Calculated properties

K2PbO3 (P63/mcm)
functional: DFT-r2SCAN
E<sub>form</sub>: -1.40 eV per atom